When the reaction O-H* + Hf(OiPr)4 → O-Hf(OiPr)3* + iPrOH (Hf(OiPr)4 = tetraisopropoxohafnium) at a full inhibitor layer of (dimethylamino)trimethylsilane (bound by SiMe3(NMe2) + H* → SiC3H9* + C2H7N; 2.5 per nm²), less one molecule per cell, on amorphous HfO2 with 6.7 OH per nm² (1.19 nm² cell, gas at 10 Pa) is calculated with transition-state theory on rev-vdW-DF2//r2SCAN+rVV10 (remark: not checked against measurements; one patch of a glass that a learned potential made; with estimated vibrations), the common logarithm of the net per-site reaction rate in s⁻¹ at 150 °C, competition from other reactions ignored is 1.8, the common logarithm of the net per-site reaction rate in s⁻¹ at 250 °C, competition from other reactions ignored is 0.1 and the common logarithm of the net per-site reaction rate in s⁻¹ at 350 °C, competition from other reactions ignored is -1.0.